{"formula": "orthorhombic Y₃Si₄", "sg": "Cmcm", "xc": "r²SCAN", "total magnetic moment per atom [μB/atom]": 0.0}
{"formula": "orthorhombic CuYBaTe₃", "sg": "Cmcm", "xc": "r²SCAN", "total magnetic moment per atom [μB/atom]": 0.0}
{"formula": "LaTiClF6", "sg": "Pnma", "xc": "r²SCAN", "total magnetic moment per atom [μB/atom]": 0.0}
{"formula": "monoclinic Be₃SiO", "sg": "C2/c", "xc": "r2SCAN+rVV10", "total magnetic moment per atom [μB/atom]": 0.0}
{"formula": "monoclinic BiSbO₂S", "sg": "P2₁/c", "xc": "r2SCAN+D4", "total magnetic moment per atom [μB/atom]": 0.0}
{"formula": "hexagonal Zr₂Sc₃N", "sg": "P6₃/mmc", "xc": "r²SCAN", "remark": "the magnetic order is undecided", "total magnetic moment per atom [μB/atom]": 0.0}
{"formula": "tetragonal Zr₂RbOTe₂", "sg": "P4/mmm", "xc": "PBEsol", "total magnetic moment per atom [μB/atom]": 0.0}
{"formula": "zircon-type VGdO₄", "xc": "r²SCAN", "total magnetic moment per atom [μB/atom]": 0.0}
{"formula": "trigonal Ta₂Zr₃Li₂C₄N₂", "sg": "P-3m1", "xc": "r²SCAN", "total magnetic moment per atom [μB/atom]": 0.0}
{"formula": "Ta8InTe", "sg": "P4/mmm", "xc": "r2SCAN+rVV10", "total magnetic moment per atom [μB/atom]": 0.0}
{"formula": "tetragonal Zr₂GeIrTe₂", "sg": "P-4m2", "xc": "PBEsol", "total magnetic moment per atom [μB/atom]": 0.0}
{"formula": "tetragonal Be₄Pd₅Se", "sg": "I4/mmm", "xc": "PBEsol", "total magnetic moment per atom [μB/atom]": 0.0}
{"formula": "triclinic Cd(NH₃)₄C₂O₄", "sg": "P-1", "xc": "r2SCAN+rVV10", "total magnetic moment per atom [μB/atom]": 0.0}
{"formula": "Ti2WB6", "sg": "P6/mmm", "xc": "r²SCAN", "total magnetic moment per atom [μB/atom]": 0.0}
{"formula": "tetragonal AgBa₂LiSe₂F₂", "sg": "P-4m2", "xc": "HSE06", "total magnetic moment per atom [μB/atom]": 0.0}
{"formula": "trigonal Pd₂NiTe₂", "sg": "P321", "xc": "r²SCAN", "total magnetic moment per atom [μB/atom]": 0.0}